Calculations on SrS$_2$ (space group Immm) with DFT (PBEsol) yield a softest optical mode frequency at q = 0 (negative if unstable) of 114.7 cm^-1.

With AK13, we obtain for Mg$_2$GaPN$_4$ (space group Pmn2$_1$) an orientationally averaged electronic relative permittivity ε$_r$,∞ of 4.082 and a directionally averaged long-wavelength refractive index of 2.020.

Calculations on MgZn3Se3Te (space group R3m) with HSE06 hybrid DFT yield a ΔH$_f$ of -0.92 eV atom⁻¹.

Calculations on Mn$_2$FeIn (space group F$\bar{4}$3m) with HSE06 hybrid DFT (remark: not the ground state; without LO-TO splitting) yield a highest Γ-point phonon frequency of 199 cm^-1.

Calculations on YFI$_2$ (space group P6$_3$/mmc) (+3% biaxial strain in the (11-20) plane) with vdW-DF yield an E(ε) − E(0) of 6.704 meV atom⁻¹ and a mean in-plane stress σ$_∥$ (positive = tensile) of 1.117 GPa.

With SevenNet-0+D3(BJ) (machine-learned potential), we obtain for Hf$_2$SnS$_5$Se (space group P3m1) an elastic stiffness c44 of 10.95 GPa and a ν$_H$ of 0.277.

Calculations on TaNb$_2$Au$_3$ (space group P4/mmm) with DFT (PBEsol) yield a density ρ of 15.62 g/cm3, an average distance from each atom to its closest neighbor of 2.857 Å, a unit-cell parameter a of 2.857 Å, a c lattice constant of 12.47 Å and an average distance from the Au site to its 12 nearest neighbors of 2.885 Å.

Calculations on Sc3In2N5 (space group Immm) with DFT (PBEsol) (remark: doubtful) yield a static dielectric constant of 45.3.

With DFT (PBEsol), we obtain for LaPdPt$_4$ (space group Cmmm) (on the lattice of LaPdNi4) (remark: without LO-TO splitting) a highest Γ-point phonon frequency of 378 cm^-1.

Calculations on LaGe2Al2 (space group I4/mmm) with r2SCAN meta-GGA yield a ρλ figure of merit for c-axis transport of 9.789 10⁻¹⁶ Ω m².

With r2SCAN meta-GGA, we obtain for TaPd (space group P4/nmm) (-0.8% uniaxial strain along [100]) an electronic density of states near the Fermi level (within about 0.2 eV) of 0.506 states/eV per atom, a Fermi-surface average of v$_F$ of 4.770 10⁵ m/s, an E(ε) − E(0) of 0.351 meV atom⁻¹ and a uniaxial stress σ (positive in tension) of -0.847 GPa.

Calculations on TiP2O6F2 (space group P-3m1) with r2SCAN+D3(BJ) yield a softest optical mode frequency at q = 0 (negative if unstable) of -54.82 cm^-1.

With DFT (PBEsol), we obtain for CaPd2PSb (space group I4mm) (remark: without LO-TO splitting) a highest Γ-point phonon frequency of 308 cm^-1.

With SOGGA, we obtain for SrCaPt$_2$Ga$_2$ (space group P$\bar{3}$m1) a ΔH$_f$ of -0.75 eV atom⁻¹.

With HSE06 hybrid DFT, we obtain for wolframite-type GaTaO$_4$ (+1.2% biaxial strain in the (001) plane) a theoretical lowest direct bandgap of 5.401 eV, an E(ε) − E(0) of 3.479 meV atom⁻¹ and a mean in-plane stress σ$_∥$ (positive = tensile) of 4.288 GPa.

Calculations on Pd3CuZn2 (space group P4/mmm) with OFR2 yield an electronic density of states near the Fermi level (within about 0.4 eV) of 0.281 states/eV per atom.

With DFT-LDA, we obtain for NiGa2S4 (space group I-4) a volume per atom of 18.7 A^3/atom.

With DFT-LDA, we obtain for NbMo$_3$S$_2$Se$_6$ (space group P3m1) a ΔH$_f$ of -0.83 eV atom⁻¹.

With optB88-vdW, we obtain for Pd$_8$Au$_2$AlIn (space group P$\bar{1}$) a theoretical bandgap of 0.00 eV.

Calculations on Cd$_4$SSe$_2$Te (space group R3m) (-2% biaxial strain in the (10-10) plane) with BEEF-vdW yield an E(ε) − E(0) of 5.206 meV atom⁻¹ and a mean in-plane stress σ$_∥$ (positive = tensile) of -1.214 GPa.

With DFT (PBEsol), we obtain for Li$_2$SiSe$_3$ (space group Imm2) a reciprocal of the direction-averaged inverse hole effective mass of 0.824 m0.

Calculations on Ge$_3$Se$_4$O$_2$ (space group P1) (-2.4% biaxial strain in the (010) plane) with DFT-LDA yield an E(ε) − E(0) of 5.862 meV atom⁻¹ and a mean in-plane stress σ$_∥$ (positive = tensile) of -1.700 GPa.

With SevenNet-l3i5 (machine-learned potential), we obtain for HfZrNi$_2$ (space group Amm2) (remark: without LO-TO splitting) a highest Γ-point phonon frequency of 192 cm^-1.

With HSE06 hybrid DFT, we obtain for Zr$_6$Al$_2$GaC$_3$ (space group C2/m) (-3% biaxial strain in the (001) plane) (remark: without LO-TO splitting) a highest Γ-point phonon frequency of 646 cm^-1.

Calculations on CdLaAuGa (space group F-43m) with PET-OMat-S (machine-learned potential) yield a ΔH$_f$ of -0.55 eV atom⁻¹.

With SCAN+rVV10, we obtain for TlCdRhCl$_6$ (space group P312) a volume per atom of 27.5 A^3/atom.

With DFT (PBEsol), we obtain for Ta$_3$Nb$_2$ (space group R$\bar{3}$m) a bulk modulus of 198 GPa.

Calculations on MgZn$_3$S$_2$Se$_2$ (space group R3m) with MACE-MPA-0 (machine-learned potential) yield a ΔH$_f$ of -0.66 eV atom⁻¹.

Calculations on Ta$_3$Mn$_3$Ir$_3$Al$_2$Tl (space group Imm2) with HSE06 hybrid DFT yield a reciprocal of the direction-averaged inverse hole effective mass of 0.419 m0, a highest phonon frequency at q = 0 for the cell used in the calculation of 329.9 cm^-1 and a ΔH$_{mix}$ relative to TaMnIrAl (F$\bar{4}$3m) and TaMnIrTl (F$\bar{4}$3m) of 7.777 meV atom⁻¹.

With AM05, we obtain for ScHf$_3$Ti$_2$ (space group Amm2) (remark: doubtful: it includes the strain energy of another functional's geometry) a ΔH$_f$ of 0.04 eV atom⁻¹.

Calculations on Fe$_7$Al$_2$ (space group P$\bar{3}$m1) with HSE06 hybrid DFT yield a volume per atom of 12.7 A^3/atom.

With r2SCAN+D3(BJ), we obtain for TlGaSSe (space group R3m) (remark: without LO-TO splitting) a highest Γ-point phonon frequency of 292 cm^-1.